Computed values

crystal; space group; system; functional; longest Br bond length in the first coordination shell [Å]; change in cell volume [%]
SbBr₃; P1̄; under 3 GPa; rVV10; 2.836; -12.27